Calculated properties

Cd2Hg3Zn2Te7 (cadmium mercury zinc telluride) in Cm, chlorine-on-tellurium substitution (Cl_Te) (site 3 of 7), 1 in every 21 substituted by HSE (remark: doubtful: it includes the strain energy of another functional's geometry) => energy of substitution 0.59 eV